Calculated properties

r2SCAN+rVV10 predicts that a free-standing (111) slab of polar orthorhombic (Pca21) ZrO2 with 2 cation layers ([001] polar axis, fluorine replacing oxygen 2 for 1, 4 O replaced per 46 Å² on each face, face polarity from the unrelaxed cut) (remark: not checked against measurements; the film left that phase as it relaxed, and what it became depends on the search; the phase may yet survive in DFT) has a mean bond length of F bound to 3 cations (at the polarization's negative face) of 2.23 Å and a mean Bader charge of F bound to 3 cations (at the polarization's negative face) of -0.79 e.

r2SCAN+rVV10 predicts that a slab model of the tetragonal Hf0.5Zr0.5O2 (101) surface (P42/nmc, free-standing, 2 cation layers) (hkl for a 3.6 × 3.6 × 5.2 Å cell, Hf/Zr planes alternating, 4 × (O → 2 F) per face per 45 Å²) (remark: not checked against measurements; the film left that phase as it relaxed, and what it became depends on the search) has a mean bond length of F bound to 3 cations (inside the film) of 2.27 Å and a mean Bader charge of F bound to 3 cations (inside the film) of -0.79 e.